Crystal; System; Method; Hole mass (harmonic mean over directions) [m_e]
GaTe; free-standing 2D crystal, +2% biaxial strain in its plane; DFT (LDA); 1.455